| crystal | space group | method | remark | mixing enthalpy with respect to R3m BiSbTe₃ and R3m BiSbSe₃ [meV/atom] |
|---|---|---|---|---|
| BiSbTe₂Se | No. 160 | PBE0+D3(BJ)-ATM | doubtful: it includes the strain energy of another functional's geometry | 5.285 |